Computed values

monoclinic ZnNa4O3 (Cc); r2SCAN shifted to the HSE06 gap; absorption threshold for vertical transitions at α = 1 μm⁻¹: 2.82 eV; calculated E_onset − Eg: 0.03 eV; absorption threshold for vertical transitions at α = 10 μm⁻¹: 3.80 eV; linear absorption coefficient (direct transitions, 589 nm): 0.00 per μm; photovoltaic efficiency limit of a 0.5 μm film from direct optical transitions: 6.7 %
monoclinic ThFr3F7 (Cm); r2SCAN shifted to the HSE06 gap; absorption threshold for vertical transitions at α = 1 μm⁻¹: 7.73 eV; calculated E_onset − Eg: 0.45 eV; absorption threshold for vertical transitions at α = 10 μm⁻¹: 8.95 eV; linear absorption coefficient (direct transitions, 589 nm): 0.00 per μm; photovoltaic efficiency limit of a 0.5 μm film from direct optical transitions: 0.0 %
triclinic C38H28N2O8 (P-1); r2SCAN+rVV10 shifted to the HSE06 gap; absorption threshold for vertical transitions at α = 1 μm⁻¹: 4.27 eV; calculated E_onset − Eg: 0.78 eV; absorption threshold for vertical transitions at α = 10 μm⁻¹: 4.33 eV; linear absorption coefficient (direct transitions, 589 nm): 0.00 per μm; photovoltaic efficiency limit of a 0.5 μm film from direct optical transitions: 0.3 %
monoclinic PbMnP2O8 (C2/m); r2SCAN+U shifted to the HSE06 gap; absorption threshold for vertical transitions at α = 1 μm⁻¹: 3.32 eV; calculated E_onset − Eg: 0.10 eV; absorption threshold for vertical transitions at α = 10 μm⁻¹: 3.42 eV; linear absorption coefficient (direct transitions, 589 nm): 0.00 per μm; photovoltaic efficiency limit of a 0.5 μm film from direct optical transitions: 2.2 %
monoclinic PuSrGeO5 (C2/c); r2SCAN shifted to the HSE06 gap; absorption threshold for vertical transitions at α = 1 μm⁻¹: 3.62 eV; calculated E_onset − Eg: 0.54 eV; absorption threshold for vertical transitions at α = 10 μm⁻¹: 3.66 eV; linear absorption coefficient (direct transitions, 589 nm): 0.00 per μm; photovoltaic efficiency limit of a 0.5 μm film from direct optical transitions: 1.0 %
monoclinic Cs2LiCr(CN)6 (dicesium lithium hexacyanochromate(III)) (P2_1/c); r2SCAN shifted to the HSE06 gap; absorption threshold for vertical transitions at α = 1 μm⁻¹: 4.86 eV; calculated E_onset − Eg: 0.18 eV; absorption threshold for vertical transitions at α = 10 μm⁻¹: 5.90 eV; linear absorption coefficient (direct transitions, 589 nm): 0.00 per μm; photovoltaic efficiency limit of a 0.5 μm film from direct optical transitions: 0.0 %
trigonal YSrTlCl6 (P-31c); r2SCAN+rVV10 shifted to the HSE06 gap; absorption threshold for vertical transitions at α = 1 μm⁻¹: 5.54 eV; calculated E_onset − Eg: 0.22 eV; absorption threshold for vertical transitions at α = 10 μm⁻¹: 5.73 eV; linear absorption coefficient (direct transitions, 589 nm): 0.00 per μm; photovoltaic efficiency limit of a 0.5 μm film from direct optical transitions: 0.0 %
monoclinic In3SiF7 (Cm); r2SCAN+rVV10 shifted to the HSE06 gap; absorption threshold for vertical transitions at α = 1 μm⁻¹: 3.20 eV; calculated E_onset − Eg: 0.61 eV; absorption threshold for vertical transitions at α = 10 μm⁻¹: 3.34 eV; linear absorption coefficient (direct transitions, 589 nm): 0.00 per μm; photovoltaic efficiency limit of a 0.5 μm film from direct optical transitions: 2.2 %
K2Tl2SnCl6 (C2/m); r2SCAN+rVV10 shifted to the HSE06 gap; absorption threshold for vertical transitions at α = 1 μm⁻¹: 3.63 eV; calculated E_onset − Eg: 0.15 eV; absorption threshold for vertical transitions at α = 10 μm⁻¹: 3.93 eV; linear absorption coefficient (direct transitions, 589 nm): 0.00 per μm; photovoltaic efficiency limit of a 0.5 μm film from direct optical transitions: 0.7 %
trigonal GaKGeO4 (P31c); r2SCAN shifted to the HSE06 gap; absorption threshold for vertical transitions at α = 1 μm⁻¹: 5.57 eV; calculated E_onset − Eg: 0.46 eV; absorption threshold for vertical transitions at α = 10 μm⁻¹: 5.97 eV; linear absorption coefficient (direct transitions, 589 nm): 0.00 per μm; photovoltaic efficiency limit of a 0.5 μm film from direct optical transitions: 0.0 %
monoclinic UCs2S2F2 (C2/m); r2SCAN+rVV10 shifted to the HSE06 gap; absorption threshold for vertical transitions at α = 1 μm⁻¹: 3.18 eV; calculated E_onset − Eg: 0.08 eV; absorption threshold for vertical transitions at α = 10 μm⁻¹: 3.73 eV; linear absorption coefficient (direct transitions, 589 nm): 0.00 per μm; photovoltaic efficiency limit of a 0.5 μm film from direct optical transitions: 2.3 %
Rb2PO3F (Pnma); r2SCAN shifted to the HSE06 gap; absorption threshold for vertical transitions at α = 1 μm⁻¹: 7.51 eV; calculated E_onset − Eg: 1.27 eV; absorption threshold for vertical transitions at α = 10 μm⁻¹: 8.76 eV; linear absorption coefficient (direct transitions, 589 nm): 0.00 per μm; photovoltaic efficiency limit of a 0.5 μm film from direct optical transitions: 0.0 %
trigonal Ga2TlF9 (P321); r2SCAN shifted to the HSE06 gap; absorption threshold for vertical transitions at α = 1 μm⁻¹: 5.47 eV; calculated E_onset − Eg: 0.15 eV; absorption threshold for vertical transitions at α = 10 μm⁻¹: 5.89 eV; linear absorption coefficient (direct transitions, 589 nm): 0.00 per μm; photovoltaic efficiency limit of a 0.5 μm film from direct optical transitions: 0.0 %
monoclinic LuTaO4 (lutetium tantalate) (P2_1/c); r2SCAN shifted to the HSE06 gap; absorption threshold for vertical transitions at α = 1 μm⁻¹: 5.56 eV; calculated E_onset − Eg: 0.19 eV; absorption threshold for vertical transitions at α = 10 μm⁻¹: 5.74 eV; linear absorption coefficient (direct transitions, 589 nm): 0.00 per μm; photovoltaic efficiency limit of a 0.5 μm film from direct optical transitions: 0.0 %
triclinic C14H12N2O (P-1); r2SCAN+rVV10 shifted to the HSE06 gap; absorption threshold for vertical transitions at α = 1 μm⁻¹: 3.50 eV; calculated E_onset − Eg: 0.04 eV; absorption threshold for vertical transitions at α = 10 μm⁻¹: 3.54 eV; linear absorption coefficient (direct transitions, 589 nm): 0.00 per μm; photovoltaic efficiency limit of a 0.5 μm film from direct optical transitions: 1.2 %
monoclinic BiBaO2F (P2_1/m); r2SCAN shifted to the HSE06 gap; absorption threshold for vertical transitions at α = 1 μm⁻¹: 4.31 eV; calculated E_onset − Eg: 0.37 eV; absorption threshold for vertical transitions at α = 10 μm⁻¹: 4.51 eV; linear absorption coefficient (direct transitions, 589 nm): 0.00 per μm; photovoltaic efficiency limit of a 0.5 μm film from direct optical transitions: 0.0 %
orthorhombic C7H4BrF2NO (P2_12_12_1); r2SCAN+rVV10 shifted to the HSE06 gap; absorption threshold for vertical transitions at α = 1 μm⁻¹: 4.93 eV; calculated E_onset − Eg: 0.01 eV; absorption threshold for vertical transitions at α = 10 μm⁻¹: 4.96 eV; linear absorption coefficient (direct transitions, 589 nm): 0.00 per μm; photovoltaic efficiency limit of a 0.5 μm film from direct optical transitions: 0.0 %
monoclinic Si6O7Cl10 (P2_1/m); r2SCAN+rVV10 shifted to the HSE06 gap; absorption threshold for vertical transitions at α = 1 μm⁻¹: 7.61 eV; calculated E_onset − Eg: 0.54 eV; absorption threshold for vertical transitions at α = 10 μm⁻¹: 8.44 eV; linear absorption coefficient (direct transitions, 589 nm): 0.00 per μm; photovoltaic efficiency limit of a 0.5 μm film from direct optical transitions: 0.0 %
orthorhombic Hf2CaSrO6 (Imm2); r2SCAN shifted to the HSE06 gap; absorption threshold for vertical transitions at α = 1 μm⁻¹: 6.14 eV; calculated E_onset − Eg: 0.38 eV; absorption threshold for vertical transitions at α = 10 μm⁻¹: 6.42 eV; linear absorption coefficient (direct transitions, 589 nm): 0.00 per μm; photovoltaic efficiency limit of a 0.5 μm film from direct optical transitions: 0.0 %
C4H10HgS2 (C2/c); r2SCAN+rVV10 shifted to the HSE06 gap; absorption threshold for vertical transitions at α = 1 μm⁻¹: 4.05 eV; calculated E_onset − Eg: 0.10 eV; absorption threshold for vertical transitions at α = 10 μm⁻¹: 5.01 eV; linear absorption coefficient (direct transitions, 589 nm): 0.00 per μm; photovoltaic efficiency limit of a 0.5 μm film from direct optical transitions: 0.0 %
monoclinic NbSrTlS4 (P2_1/m); r2SCAN+rVV10 shifted to the HSE06 gap; absorption threshold for vertical transitions at α = 1 μm⁻¹: 3.37 eV; calculated E_onset − Eg: 0.41 eV; absorption threshold for vertical transitions at α = 10 μm⁻¹: 3.42 eV; linear absorption coefficient (direct transitions, 589 nm): 0.00 per μm; photovoltaic efficiency limit of a 0.5 μm film from direct optical transitions: 1.7 %
triclinic V2O3F3 (P1); r2SCAN+U shifted to the HSE06 gap; absorption threshold for vertical transitions at α = 1 μm⁻¹: 3.02 eV; calculated E_onset − Eg: 0.05 eV; absorption threshold for vertical transitions at α = 10 μm⁻¹: 3.16 eV; linear absorption coefficient (direct transitions, 589 nm): 0.00 per μm; photovoltaic efficiency limit of a 0.5 μm film from direct optical transitions: 4.3 %
triclinic Hf7SrO15 (P1); r2SCAN shifted to the HSE06 gap; absorption threshold for vertical transitions at α = 1 μm⁻¹: 6.12 eV; calculated E_onset − Eg: 0.18 eV; absorption threshold for vertical transitions at α = 10 μm⁻¹: 6.51 eV; linear absorption coefficient (direct transitions, 589 nm): 0.00 per μm; photovoltaic efficiency limit of a 0.5 μm film from direct optical transitions: 0.0 %
tetragonal Pb2(CO3)Br2 (lead bromocarbonate) (P4/mbm); r2SCAN shifted to the HSE06 gap+SOC; absorption threshold for vertical transitions at α = 1 μm⁻¹: 3.42 eV; calculated E_onset − Eg: 0.22 eV; absorption threshold for vertical transitions at α = 10 μm⁻¹: 3.78 eV; linear absorption coefficient (direct transitions, 589 nm): 0.00 per μm; photovoltaic efficiency limit of a 0.5 μm film from direct optical transitions: 1.6 %
monoclinic Cd2Cs6O5 (Cm); r2SCAN+rVV10 shifted to the HSE06 gap; absorption threshold for vertical transitions at α = 1 μm⁻¹: 2.90 eV; calculated E_onset − Eg: 0.24 eV; absorption threshold for vertical transitions at α = 10 μm⁻¹: 3.47 eV; linear absorption coefficient (direct transitions, 589 nm): 0.00 per μm; photovoltaic efficiency limit of a 0.5 μm film from direct optical transitions: 5.3 %
monoclinic C8H16N4O2 (P2_1/c); r2SCAN+rVV10 shifted to the HSE06 gap; absorption threshold for vertical transitions at α = 1 μm⁻¹: 6.50 eV; calculated E_onset − Eg: 0.36 eV; absorption threshold for vertical transitions at α = 10 μm⁻¹: 7.00 eV; linear absorption coefficient (direct transitions, 589 nm): 0.00 per μm; photovoltaic efficiency limit of a 0.5 μm film from direct optical transitions: 0.0 %
orthorhombic CaNi2FeP3O12 (Imma); r2SCAN+U shifted to the HSE06 gap; absorption threshold for vertical transitions at α = 1 μm⁻¹: 3.51 eV; calculated E_onset − Eg: 0.09 eV; absorption threshold for vertical transitions at α = 10 μm⁻¹: 3.84 eV; linear absorption coefficient (direct transitions, 589 nm): 0.00 per μm; photovoltaic efficiency limit of a 0.5 μm film from direct optical transitions: 1.3 %
monoclinic RbCsSiO3 (C2/m); r2SCAN shifted to the HSE06 gap; absorption threshold for vertical transitions at α = 1 μm⁻¹: 6.58 eV; calculated E_onset − Eg: 1.00 eV; absorption threshold for vertical transitions at α = 10 μm⁻¹: 7.14 eV; linear absorption coefficient (direct transitions, 589 nm): 0.00 per μm; photovoltaic efficiency limit of a 0.5 μm film from direct optical transitions: 0.0 %
rhombohedral ZrAc2P2N6 (R-3m); r2SCAN shifted to the HSE06 gap; absorption threshold for vertical transitions at α = 1 μm⁻¹: 3.41 eV; calculated E_onset − Eg: 0.72 eV; absorption threshold for vertical transitions at α = 10 μm⁻¹: 4.00 eV; linear absorption coefficient (direct transitions, 589 nm): 0.00 per μm; photovoltaic efficiency limit of a 0.5 μm film from direct optical transitions: 1.4 %
UH2I2Cl2 (C2/m); r2SCAN+rVV10 shifted to the HSE06 gap; absorption threshold for vertical transitions at α = 1 μm⁻¹: 3.23 eV; calculated E_onset − Eg: 0.23 eV; absorption threshold for vertical transitions at α = 10 μm⁻¹: 3.70 eV; linear absorption coefficient (direct transitions, 589 nm): 0.00 per μm; photovoltaic efficiency limit of a 0.5 μm film from direct optical transitions: 2.2 %
Mg3Ga2S6 (R3); r2SCAN shifted to the HSE06 gap; absorption threshold for vertical transitions at α = 1 μm⁻¹: 3.70 eV; calculated E_onset − Eg: 0.49 eV; absorption threshold for vertical transitions at α = 10 μm⁻¹: 4.38 eV; linear absorption coefficient (direct transitions, 589 nm): 0.00 per μm; photovoltaic efficiency limit of a 0.5 μm film from direct optical transitions: 1.5 %
tetragonal PdTlNaF6 (P4_2nm); r2SCAN shifted to the HSE06 gap; absorption threshold for vertical transitions at α = 1 μm⁻¹: 3.51 eV; calculated E_onset − Eg: 0.23 eV; absorption threshold for vertical transitions at α = 10 μm⁻¹: 3.60 eV; linear absorption coefficient (direct transitions, 589 nm): 0.00 per μm; photovoltaic efficiency limit of a 0.5 μm film from direct optical transitions: 1.4 %